DFT results

Q: What does DFT (r2SCAN) give for interstitial N at the Σ3 (112)[1-10] symmetric tilt grain boundary in L12 Al3Sc (1.22 solute atoms per nm²)?
A: The closest N-Al approach is 1.95 Å, the closest N-Sc approach is 2.16 Å and the normal expansion relative to the clean grain boundary is -0.01 Å.

Q: What does ωB97M-V//ωB97X-D3(BJ) give for electron-impact ion-pair formation from gas-phase InCl2(OH2) giving InCl(OH2)⁺ and Cl⁻ (remark: not checked against measurements)?
A: The 0 K thermochemical threshold energy is 7.12 eV.

Q: What does r2SCAN+rVV10 give for the Pt_n cluster (n = 4) on a clean wurtzite ZnO(10-10) slab (lowest flat-lying form) (remark: the flat form isn't level)?
A: The minimum Pt-Pt interatomic distance in the cluster is 2.47 Å, the shortest adsorbate–O(surface) distance is 1.98 Å, the Σq_Bader over the cluster atoms is -0.13 e, the cluster net spin magnetic moment from Hirshfeld analysis is 0.0 Bohr magnetons and the adhesion energy relative to the free cluster frozen in its supported geometry (positive = bound) is 6.90 eV.

Task: estimate the LAK on r2SCAN geometries result for an O atom (bonded to 4 In at 2.08 to 2.31 Å) in amorphous In-Ga-Zn-O (In:Ga:Zn = 4:1:1) (defect-free, quenched sample 2) (remark: such values missed their lab check; a learned potential made the glass).
Answer: ¹⁷O quadrupolar coupling constant C_Q -1.67 MHz